First-principles data

[r2SCAN-D4//ωB97X-D3(BJ)] the gas-phase dissociative electron attachment e⁻ + InCl2(OtBu) → InCl(OtBu)⁻ + Cl (remark: not checked against measurements): thermochemical threshold energy at 0 K = 0.82 eV
[PBE0-D3(BJ)//ωB97X-D3(BJ)] dissociative electron capture by gaseous Ir(CO)₂(NO) to form the Ir(CO)₂⁻ anion and neutral NO (remark: not checked against measurements): thermochemical threshold energy at 0 K = 0.14 eV
[B2GP-PLYP-D3(BJ)//ωB97X-D3(BJ)] gas-phase electron–InHI₂ collision process yielding the InI₂⁺ fragment ion, a neutral H atom and 2 free electrons (remark: not checked against measurements): thermochemical threshold energy at 0 K = 9.87 eV
[ωB97M-V//ωB97X-D3(BJ)] gas-phase electron–HCOF collision process yielding the HCO⁺ fragment ion, a neutral F atom and 2 free electrons (remark: not checked against measurements): thermochemical threshold energy at 0 K = 13.35 eV
[r2SCAN-D4//ωB97X-D3(BJ)] gas-phase dissociative ionization e⁻ + GeH2(tBu) → GeH2 + tBu⁺ + 2 e⁻ (remark: not checked against measurements): thermochemical threshold energy at 0 K = 8.55 eV
[ωB97M-V//ωB97X-D3(BJ)] the gas-phase dissociative electron attachment e⁻ + TiCp(OH)2 → TiCp(OH) + OH⁻ (remark: not checked against measurements): thermochemical threshold energy at 0 K = 3.11 eV
[r2SCAN-D4//ωB97X-D3(BJ)] the gas-phase dissociative ionization e⁻ + AlH(CF3) → Al(CF3)⁺ + H + 2 e⁻ (remark: not checked against measurements): thermochemical threshold energy at 0 K = 10.53 eV
[r2SCAN-D4//ωB97X-D3(BJ)] reaction Rh(OAc)(g) + e⁻ → Rh(g) + OAc⁺(g, rearranged) + 2e⁻ (remark: not checked against measurements; a ground state's spin is unsure; an atom's spin-orbit lowering may be too small): thermochemical threshold energy at 0 K = 11.36 eV
[r2SCAN-D4//ωB97X-D3(BJ)] F-loss channel forming HfF(OH)₂⁻ in DEA to gaseous HfF₂(OH)₂ (remark: not checked against measurements): thermochemical threshold energy at 0 K = 6.35 eV
[CCSD(T)//ωB97X-D3(BJ)] dissociative electron capture by gaseous SnH₂(AsH₃) to form the SnH₂⁻ anion and neutral AsH₃ (remark: not checked against measurements): thermochemical threshold energy at 0 K = -0.70 eV
[ωB97M-V//ωB97X-D3(BJ)] gas-phase dissociative electron attachment e⁻ + IrCp(py) → Ir(py)⁻ (as loosely held pieces) + Cp, py: pyridine (remark: not checked against measurements; a ground state's spin is unsure): thermochemical threshold energy at 0 K = 4.58 eV
[CCSD(T)//ωB97X-D3(BJ)] electron-induced dipolar dissociation of gaseous ZrH₂ into H⁻ and ZrH⁺ (remark: not checked against measurements): thermochemical threshold energy at 0 K = 8.91 eV